{"compound": "ZrTiN", "space_group": "Pmmn, orthorhombic", "system": "(100)-oriented surface, slab thickness = 9.5 Å", "method": "HSE", "work function Φ [eV]": 2.81}
{"compound": "NiCN2", "space_group": "Cmcm, orthorhombic", "system": "C_Ni^0, 32 atoms per supercell", "method": "r²SCAN", "net magnetic moment of the simulation cell (spin only) [Bohr magnetons]": 2.002, "highest spin moment of any atom [Bohr magnetons]": 1.495}
{"compound": "InGa2As2Sb", "space_group": "Cm, monoclinic", "method": "GGA-PBEsol", "Debye temperature from elastic wave velocities [K]": 269.1}
{"compound": "La2HfZrO7", "space_group": "Imma, orthorhombic", "method": "HSE", "a-axis length [Å]": 7.616, "lattice constant b [Å]": 7.619, "c [Å]": 10.77}
{"compound": "Ti3NbN4", "space_group": "Pm-3m", "system": "Zr substituting for Ti, 1 in 12", "method": "optB86b-vdW", "DOS near E_F (about ±0.4 eV) [states/eV per atom]": 0.444}
{"compound": "La4CuPdSn8", "space_group": "Cm, monoclinic", "method": "PBEsol+DMFT", "largest lasting magnetic moment of any d shell in the paramagnetic regime [Bohr magnetons]": 0.025, "largest instantaneous d-shell magnetic moment [Bohr magnetons]": 0.706, "quasiparticle mass enhancement factor m*/m_b": 1.002}
{"compound": "HfTa2MoC3", "space_group": "R3m, rhombohedral", "system": "(11-20)-oriented surface, slab thickness = 6.2 Å", "method": "GGA-PBEsol", "γ_surf [J/m²]": 3.54}
{"compound": "CaPdSeO6", "space_group": "P312", "method": "MACE-MPA-0 (machine-learned potential)", "E_f [eV/atom]": -1.31}
{"compound": "Ir2In5", "space_group": "C2/c, monoclinic", "system": "(001)-oriented surface, slab thickness = 11.4 Å", "method": "r²SCAN", "γ_surf [J/m²]": 1.14}
{"compound": "Ge2BiInTe5", "space_group": "P3m1, trigonal", "system": "Pb_In, 1-in-4 replacement", "method": "r2SCAN+rVV10", "substitutional energy [eV]": 0.04}
{"compound": "FeAuSb4", "space_group": "P2_1/c, monoclinic", "system": "Pd_Au, 1-in-4 replacement", "method": "r2SCAN+rVV10", "substitutional energy [eV]": -0.58}
{"compound": "NaLi2BiBr6", "space_group": "R3, rhombohedral", "system": "Bi_Li^0 (site 1 of 2), 40 atoms per supercell", "method": "GGA-PBEsol", "computed largest gap near E_F [eV]": 1.714, "computed HOMO-LUMO gap [eV]": 1.714}
{"compound": "orthorhombic SiS2", "system": "Ru_Si, 1-in-16 replacement", "method": "DFT-LDA", "remark": "doubtful: it includes the strain energy of another functional's geometry", "substitutional energy [eV]": 3.11}
{"compound": "Ti4InC2P", "space_group": "P-6m2, hexagonal", "system": "(11-20)-oriented surface, slab thickness = 4.7 Å", "method": "TASK", "work function Φ [eV]": 3.47}
{"compound": "AuCuIn", "space_group": "I4/mmm, tetragonal", "system": "(001)-oriented surface, slab thickness = 13.6 Å", "method": "vdW-DF-cx", "computed energy gap [eV]": 0.00}
{"compound": "Ta5WCN5", "space_group": "Pm, monoclinic", "system": "F_N (site 1 of 5), 1-in-10 replacement", "method": "HSE", "substitutional energy [eV]": 2.04}
{"compound": "Fe3Ge", "space_group": "Pm-3m, cubic", "system": "Mo_Ge, 1-in-8 replacement", "method": "r²SCAN", "remark": "doubtful", "DOS near E_F (about ±0.4 eV) [states/eV per atom]": 0.591, "near-E_F spin polarization [%]": -16.60, "highest spin moment of any atom [Bohr magnetons]": 2.731}
{"compound": "Pd2PtF9", "space_group": "P321", "method": "GGA-PBEsol", "remark": "doubtful: the cell and its end members may not have kept one structure", "mixing energy relative to PdF3 and PtF3 in the P321 structure [meV per atom]": -17.42}
{"compound": "CsK2Cu3Sb2", "space_group": "R-3m, rhombohedral", "method": "HSE", "computed largest gap near E_F [eV]": 1.746, "computed HOMO-LUMO gap [eV]": 1.746}
{"compound": "ordered Hf0.5Zr1.5Au", "space_group": "P4mm, tetragonal", "system": "(110)-oriented surface, slab thickness = 4.6 Å", "method": "HSE", "computed energy gap [eV]": 0.00}
{"compound": "stishovite (SiO2)", "space_group": "P4_2/mnm, tetragonal", "method": "r²SCAN", "E_f [eV/atom]": -2.92, "experimental value": "formation enthalpy -874.4 kJ/mol, or -3.0207 eV/atom (stishovite, 298 K)"}
{"compound": "Co4PdAl5", "space_group": "P4/mmm, tetragonal", "system": "(101)-oriented surface, slab thickness = 5.5 Å", "method": "r²SCAN", "γ_surf [J/m²]": 2.33}
{"compound": "K2NaInAs2", "space_group": "C2/c", "method": "HSE", "a-axis length [Å]": 9.613, "lattice constant b [Å]": 15.34, "c [Å]": 6.797}
{"compound": "Ca2CuZn4Si3", "space_group": "C222, orthorhombic", "system": "Sn_Si (4-fold site), 1-in-9 replacement", "method": "r²SCAN", "a-axis length [Å]": 5.757, "lattice constant b [Å]": 5.776, "c [Å]": 10.71, "⟨d⟩ from the doped site to its 4 NNs [Å]": 2.636, "per-atom volume change ΔV/V_0 [%]": 2.061}
{"compound": "Hf2Ta3Nb3C8", "space_group": "C2/m", "system": "Zr substituting for Hf, 1 in 4", "method": "r²SCAN", "a-axis length [Å]": 11.05, "lattice constant b [Å]": 6.378, "c [Å]": 6.393, "⟨d⟩ from the doped site to its 6 NNs [Å]": 2.289, "per-atom volume change ΔV/V_0 [%]": 0.269}
{"compound": "MgLa2HfO6", "space_group": "R-3, rhombohedral", "method": "GGA-PBEsol", "E_f [eV/atom]": -3.38}
{"compound": "AuBi2As", "space_group": "R3m, rhombohedral", "system": "Pb_As, 1-in-7 replacement", "method": "SCAN", "DOS near E_F (about ±0.4 eV) [states/eV per atom]": 0.442}
{"compound": "MgCd2Zn3Te6", "space_group": "Cm, monoclinic", "system": "V_Cd^0 (site 1 of 2), 36 atoms per supercell", "method": "DFT-LDA", "remark": "doubtful", "net magnetic moment of the simulation cell (spin only) [Bohr magnetons]": 0.010}
{"compound": "Ca2LaRh", "space_group": "Cmcm, orthorhombic", "system": "(110)-oriented surface, slab thickness = 11.2 Å", "method": "vdW-DF3-opt1", "DOS near E_F (about ±0.2 eV) [states/eV per atom]": 0.834}
{"compound": "Ni3AgSn2Bi", "space_group": "Cm, monoclinic", "system": "(010)-oriented surface, slab thickness = 4.2 Å", "method": "DFT-LDA", "computed energy gap [eV]": 0.00}
{"compound": "Ti2Ta", "system": "(10-11)-oriented slab, thickness ~9 Å, Hf replacing the outermost Ti atoms", "method": "SOGGA", "DOS near E_F (about ±0.2 eV) [states/eV per atom]": 1.498}
{"compound": "GaAlB2P4", "space_group": "Cm, monoclinic", "system": "(010)-oriented surface, slab thickness = 8.7 Å", "method": "optB88-vdW", "EA [eV]": 4.79}